Calculated properties

Task: estimate the r2SCAN result for MgCu2SiTe4 (I-42m, #121).
Answer: a-axis lattice thermal conductivity at 300 K (r2SCAN, phonon BTE) 6.61 W/m-K, lattice thermal cond. κ_latt ∥ b (T = 300 K, r2SCAN, Boltzmann eq.) 6.61 W/m-K, κ_ph ∥ c (300 K, BTE, r2SCAN) 5.23 W/m-K, mean free path above which phonons carry half of the heat at 300 K (Boltzmann transport, r²SCAN) 112.4 nm, r2SCAN-BTE orientationally averaged lattice thermal conductivity at 300 K in the isotopically pure limit 6.28 W/m-K and τ_4ph⁻¹/τ_tot⁻¹ for heat-carrying modes (r2SCAN-BTE, T = 300 K) 16.6 %

Task: estimate the r2SCAN result for Ac2Hg2Sn3 (C2/m).
Answer: density ρ 9.66 g/cc, E_hull (compound itself excluded from the hull) 22 meV per atom, crystal binding energy relative to isolated atoms 3.15 eV per atom and DOS at the Fermi level 0.28 per eV per atom

Q: What does r2SCAN, at 0 K, by one route give for MgZn4S5 (Cmc21)?
A: The spontaneous polarization P_s is 61.6 μC/cm².

Q: What does r2SCAN give for Zn2CdSrS4 (I-42m, #121)?
A: The ΔH_f is -1.15 eV per atom.

Q: What does r2SCAN give for FeNiS4 (P21/c, #14)?
A: The ΔH_f is -0.46 eV per atom.

Task: estimate the r2SCAN+rVV10 result for Mo3S3Br (R-3).
Answer: K_0 61 GPa

Q: What does r2SCAN, intrinsic part, bands filled at 300 K give for AgPtLa (Cmcm, #63)?
A: The r²SCAN intrinsic SHC for a spin current polarized along its flow direction is 87 ħ/e S/cm and the spin Hall conductivity (r2SCAN) is 257 ħ/e S/cm.

Q: What does r2SCAN+rVV10 give for the BiGaLaSb (150) surface (C2221, #20)?
A: The E_vac − E_F is 3.80 eV.

Q: What does r2SCANh give for In2BaO4 (P63, #173)?
A: The ΔH_f is -2.03 eV per atom.

Task: estimate the r2SCAN result for the (20-1) surface of Cs2Sb4O11 (C2/m).
Answer: surface energy σ 0.71 J/m^2

Q: What does Boltzmann equation in r2SCAN+U give for Li2Cr(CO3)(PO4) (P21)?
A: The wave-like tunneling fraction of the lattice thermal conductivity at 300 K from the Boltzmann transport equation with r2SCAN+U is 17.14 % and the mean fractional linewidth ⟨Γ/ω⟩ at T = 300 K from the r2SCAN+U phonon Boltzmann equation is 3.75 %.

Q: What does DD-r2SCANH with spin-orbit coupling give for Al2SiTe (I-42d, #122)?
A: The calculated bandgap energy is 1.59 eV.

Task: estimate the r2SCAN result for the (11-20) surface of Ca2Au6Si3 (R-3c).
Answer: E_vac − E_F 3.22 eV

Task: estimate the HSE06 result for GaK3P2 (Ibam, #72).
Answer: average volume per atom 29.4 Å3/atom

Task: estimate the HSE06+D3 result for Ge2Te3 (P-31m, #162).
Answer: density ρ 6.43 g/cc and E_hull (compound itself excluded from the hull) 29 meV per atom

Q: What does r2SCAN give for TaTmB4 (P6/mmm, #191)?
A: The principal plasma energy ratio ħω_p,mid/ħω_p,max is 1, the total solar absorptance of a smooth, flat surface is 45 %, the T_vis (daylight, 10 nm thick film) is 22 %, the quasi-static Q_LSPR (−ε_1/ε_2) at 633 nm is 0.00, the power reflection coefficient at 633 nm is 55 % and the reflectance difference between polarizations at 633 nm is 0 points.